Calculations on a film, in (001) orientation, of BiAlO<sub>3</sub> (about 10 Å thick, orientation given in the ordered crystal's axes, with yttrium in place of the outermost bismuth) with DFT-PBEsol yield a CBM depth below vacuum of 2.72 eV.
Calculations on the neutral point defect V<sub>Al</sub> (site 1 of 9) in Pt<sub>4</sub>NiCuAl<sub>9</sub> (Cm) (relative to the pure elements, supercell of 45 atoms) with DFT-r2SCAN (remark: doubtful) yield an E<sub>form</sub> of 1.96 eV.